compound	space group	functional	formation energy per atom [eV/atom]
AuHfNaO3	#15	r2SCAN meta-GGA	-2.34
CrPdTe2	#164	r2SCAN meta-GGA	-0.34
BiW	#62	r²SCAN+rVV10	0.88
CGaZr2	#194	r2SCAN meta-GGA	-0.83